Simulation summary

We ran RPBE on ordered MnS0.5Se0.5 (C222) and found that its electron effective mass m* is 1.19 m₀.
When InAl2P3 (P3m1) is calculated with DFT (PBEsol), the electron effective mass m* is 0.34 m₀.
We ran LAK on CsAuC2N2 (R-3) and found that its electron effective mass m* is 0.72 m₀.
We ran PBEsol+D3 on Pb2CaI6 (P3m1) and found that its electron effective mass m* is 0.33 m₀.
When Mg3Zn5S4Se4 (Pm) is calculated with DFT (PBEsol), the electron effective mass m* is 0.16 m₀.
When Sc3NO3 (R-3m) is calculated with PBEsol+U, the electron effective mass m* is 0.62 m₀.
When thortveitite (Sc2Si2O7) (C2/m) is calculated with GLLB-SC, the electron effective mass m* is 2.15 m₀.
When a sheet of CrMoO6 (-0.5% biaxial strain in its plane) is calculated with DFT-LDA, the electron effective mass m* is 0.88 m₀.
We ran GLLB-SC on ordered Cd0.25Zn0.75S (Cm) (12 GPa) and found that its electron effective mass m* is 0.21 m₀.
When ScBi2FeO6 (R3) ((0001) in-plane biaxial strain of +3%) is calculated with mBJ (remark: doubtful), the electron effective mass m* is 5.83 m₀.
We ran r2SCAN+rVV10 on Mo2STe3 (Imm2) (-0.5% biaxial strain in the (010) plane) and found that its electron effective mass m* is 0.63 m₀.
We ran DFT-LDA on Ga2AlN3 (Cmc21) and found that its electron effective mass m* is 0.23 m₀.
When ordered In0.5Ga0.5N (Cm) (uniaxial [010] strain of -1%) is calculated with DFT (PBEsol) (remark: doubtful: the gap is so narrow that the bands may be inverted), the electron effective mass m* is 0.06 m₀.
We ran mBJ on AlScInN3 (C2/m) (C2 ordering, 57% unlike pairs) (remark: doubtful) and found that its electron effective mass m* is 0.35 m₀.
We ran DFT-LDA on Na2TaNbO6 (P4/mmm) (remark: doubtful) and found that its electron effective mass m* is 0.38 m₀.
When MgZnO2 (P3m1) (+1.6% biaxial strain in the (0001) plane) is calculated with DFT (PBEsol), the electron effective mass m* is 0.25 m₀.
We ran DFT-LDA on ordered Ge0.25Sn0.75O (P4mm) (keeping the CdSn3O4 lattice) and found that its electron effective mass m* is 0.29 m₀.
We ran PBE+D3 on wurtzite CdS (P63mc) (+6.75% shear strain between [0001] and [1-100]) and found that its electron effective mass m* is 0.12 m₀. In experiments on unstrained CdS (P63mc), the electron mass is 0.2 m_e (0 K).
We ran DFT (PBEsol) on AgGaSeTe (Cc) (-2.4% biaxial strain in the (001) plane) (remark: doubtful: the gap is so narrow that the bands may be inverted) and found that its electron effective mass m* is 0.04 m₀.
We ran DFT (PBEsol) on ScBa2TaO6 (P4/mmm) (P4/mmm order with 67% unlike pairs) and found that its electron effective mass m* is 0.58 m₀.
When Y2ScAlO6 (P4/mmm) (10 GPa) is calculated with DFT (PBEsol), the electron effective mass m* is 0.46 m₀.
We ran DFT (PBEsol) on CdZnGe2O6 (R3) and found that its electron effective mass m* is 0.21 m₀.
When GaAl2Sb3 (Imm2) (uniaxial [010] strain of +2%) is calculated with AM05, the electron effective mass m* is 0.05 m₀.
We ran DFT (PBEsol) on Ba3HfSn2O9 (P4/mmm) (+1% uniaxial strain along [110], other dimensions held) and found that its electron effective mass m* is 0.25 m₀.
We ran DFT (PBEsol) on TlInClBr (P4mm) (remark: doubtful) and found that its electron effective mass m* is 0.16 m₀.
We ran DFT (PBE) on BaZnOSe (Pm) and found that its electron effective mass m* is 0.37 m₀.
We ran DFT (PBE) on Y6ScGaN8 (P2/m) and found that its electron effective mass m* is 0.19 m₀.
When Li2ScAlO4 (P-3m1) is calculated with DFT-LDA, the electron effective mass m* is 0.47 m₀.
When a two-dimensional crystal of NbOBrI (in-plane strain: -0.75%, biaxial) is calculated with DFT (PBE), the electron effective mass m* is 0.65 m₀.
When ordered Cd0.25Zn0.75O (Cm) is calculated with TASK, the electron effective mass m* is 0.22 m₀.
When InGa2Al3N6 (Cm) (uniaxial [001] strain of +0.5%) is calculated with DFT (PBEsol), the electron effective mass m* is 0.23 m₀.
When Mg2InAlO5 (P63/mmc) is calculated with r2SCAN meta-GGA, the electron effective mass m* is 0.35 m₀.